Calculated properties

Ca3AlGa2Si2NbO14 in C2 | DFT-HSE06 (remark: doubtful: it includes the strain energy of another functional's geometry) | enthalpy of mixing ΔH_mix from the P321 end members Ca3Al3Si2NbO14 and Ca3Ga3Si2NbO14 0.447 meV/atom